We ran DD-PBE0 on HSE06 geometries on the (O_As–V_Ga) defect complex in zinc-blende gallium arsenide (charge 0, spin 1, about Cs symmetry, nucleus: As with 4 Ga at 2.45 to 2.48 Å, 4.11 Å from the atom with the most spin, mean of 2 alike) and found that its quadrupole coupling eQVzz/h of ⁷⁵As is 15.2 MHz and its net spin on the atom (in its Voronoi cell) is 0.043 electrons.